Within rev-vdW-DF2, Rh(CO)2 adsorbed on Rh(111) already carrying 9.9 O adatoms per square nanometre (A = 1.01 nm²) (remark: this method missed its lab check on clean surfaces; the search may have missed a lower arrangement of the layer) is found to have a formation energy (against Rh(s), CH4(g), H2O(g) and H2(g)) of 3.59 eV and a change in adsorption energy from the clean surface (positive if weaker) of 1.05 eV.